- ZrW2MoSe5S3 in Pm, No. 6: LDA (remark: doubtful: it includes the strain energy of another functional's geometry) enthalpy of mixing ΔH_mix from the Pmm2 end members ZrW2MoS8 and ZrW2MoSe8 7.839 meV atom⁻¹